First-principles data

## ZrTa₈Nb₂ (C2/m), (001)-oriented surface, 14.3 Å film
PBEsol results
density of states within about 0.2 eV of the Fermi energy: 1.234 states/eV per atom

## HfTi₂Sb (Cmcm), (001)-oriented surface, 7.8 Å film
MS1 results
remark: doubtful: it includes the strain energy of another functional's geometry
specific surface energy: 1.88 J m⁻²

## Na₂NiH₄ (I4/mmm), Pd-for-Ni substitution (Pd(Ni)), 1 in 9
HSE06 results
remark: doubtful: it includes the strain energy of another functional's geometry
substitution energy: -0.44 eV

## Al₇P₃As₄ (P1), Sb-for-As substitution (Sb(As)) (site 4 of 4), 1 in 8
r2SCAN results
substitution energy: 1.09 eV

## C14 TiCr2 (P63/mmc)
r2SCAN results
lattice parameter a: 4.858 Å
unit-cell edge length c: 7.775 Å
expt.: a = 4.932, c = 7.961 Å (MgZn2 type (C14), high-temperature phase)

## Ba₂CuP₂O₈, film, in (001) orientation,, about 13 Å thick
HSE06 results
remark: not the ground state
net spin moment: 0.08 μB per atom

## Cd₅Zn₂Se₃Te₄ (R3m), neutral vacancy on the Zn sublattice (V(Zn)) (next to 1 Se and 3 Te), 42-atom cell
r2SCAN results
computed width of the largest electronic gap close to EF: 0.756 eV
computed energy gap between occupied and unoccupied states: 0.000 eV

## HfTiN (P3m1), (112̄0)-oriented surface, 6.2 Å film
PET-OMat-S (machine-learned potential) results
specific surface energy: 2.11 J m⁻²

## Mg₂CdHgSe₄ (P3m1), (112̄0)-oriented surface, 8.6 Å film
HSE06 results
avg. NN distance rNN: 2.555 Å
height difference between the highest and lowest nuclei in the film: 6.947 Å
minimum interatomic distance: 2.485 Å

## K₃Na₃Bi₂ (P3m1), (112̄0)-oriented surface, 11.3 Å film
HSEsol results
computed bandgap energy: 0.54 eV

## TaFe₂Sn (Fm3̄m), neutral Sn-on-Ta antisite (Sn(Ta)), 32-atom cell
r2SCAN results
remark: not the ground state
density of states within about 0.4 eV of the Fermi energy: 0.844 states/eV per atom
spin polarisation of the electronic states near the Fermi level: -43.94 %
M_tot per cell: 25.73 Bohr magnetons
max. atomic spin moment ms: 2.214 Bohr magnetons

## Sn₄PtS₃Se₇ (Cm), ultrathin sheet, 1 layer
rev-vdW-DF2 results
remark: doubtful
ionization potential: 6.24 eV